Calculated properties

Crystal & Symmetry & System & Theory & EC − ED (DD-RSH-CAM) [eV] & Deepest defect level from the nearest band edge (DD-RSH-CAM) [eV] \\
\hline
2H-silicon carbide & P6_3mc & point defect Mn_i & the study of a defect in DD-RSH-CAM (with r²SCAN's lattice and size correction) & 0.88 & 1.22 \\